We ran DD-PBE0 + transition-state theory with r2SCAN prefactors on interstitial molecular O2 in amorphous In-Ga-Zn-O with In:Ga:Zn of 1:3:6 (average over sites adjacent to voids) (remark: a learned potential made the glass; not checked against measurements; only 4 of 8 sites gave a value; it may sooner change its charge at most sites; a lower hop is often missed; one hop doesn't show how mobile it is) and found that its log10 of the lowest-barrier hop's rate per second (charge 0, O2 moves to another place, at 100 °C) is -15.1, its log10 of the lowest-barrier hop's rate per second (charge 0, O2 moves to another place, at 250 °C) is -7.5 and its log10 of the lowest-barrier hop's rate per second (charge 0, O2 moves to another place, at 400 °C) is -3.3. We ran r2SCAN+rVV10//rev-vdW-DF2 on atomic F on the mixed Hf/N-terminated HfN(100) surface (remark: the same calculation in rev-vdW-DF2 missed its lab check on binding energies) and found that its harmonic free energy of adsorption at 10 Pa (200 °C) is -5.39 eV, its harmonic free energy of adsorption at 10 Pa (300 °C) is -5.18 eV and its harmonic free energy of adsorption at 10 Pa (400 °C) is -4.98 eV. We ran RPBE ΔSCF on r2SCAN+rVV10 geometries on an F atom (bonded to Al of the surface; one of 2 alike) of reacted XeF2 (split into Xe (with no bond to the surface) and 2 × F (on Al)) on pristine Al(111) (adsorbate coverage of 0.91 per nm²) (remark: its lab check passed, but had no case like this; other products may be lower) and found that its core-level F 1s binding energy (from the Fermi level, calibrated to one measured line) is 683.79 eV. When Zn_Hf in HfZrO4 in P2_1, #4 (alloy with an ordered atomic arrangement) is calculated with hybrid DFT (HSE06), the displacement of the Zn atom from the lattice site (charge +2) is 0.48 Å. When gaseous Hf(GeH2I)I3 is calculated with ωB97X-D3(BJ), the dipole moment is 2.48 D. When the aqueous conversion of [WO4]²⁻ to [WO3(C6H4NO2)(OH)]²⁻ by uptake of one neutral C6H5NO2 molecule (ligand, in any protonation state: picolinate) is calculated with PBE0-D3(BJ)/SMD//B3LYP-D4 with 12 explicit outer waters (remark: not checked against measurements, and ωB97M-V/SMD's mean absolute error on binding constants is 2.5 log units), the log10 of the equilibrium constant at 25 °C is 0.7. When the surface reaction SiH3CH3(ads) → SiH2CH3(ads) + H(ads) on Co/Si-terminated CoSi(100) initially covered with CO at 3.4 per nm² (in-plane cell area 1.17 nm²) is calculated with optB88-vdW//rev-vdW-DF2 (remark: the same calculation in rev-vdW-DF2 missed its lab check on clean surfaces' barriers; the clean surface's value is doubtful), the energy of the transition state less that on the clean surface, both relative to the gas is -0.21 eV. When a Ga atom (bonded to 4 O; 3.42 Å from the defect) at an O vacancy holding one H (charge +1; as H on metal; the missing O was bonded to 3 In and 1 Zn; nearest metals In at 1.8 Å, Zn at 2.0 Å, In at 2.2 Å, Ga at 3.5 Å and Zn at 3.7 Å) in amorphous mixed oxide of indium, gallium and zinc in the atomic proportions 2:1:2 is calculated with HSE06 on r2SCAN geometries (remark: such values missed their lab check; a learned potential made the glass; includes a lasting rearrangement of the glass), the quadrupole coupling C_Q of ⁷¹Ga is -9.4 MHz.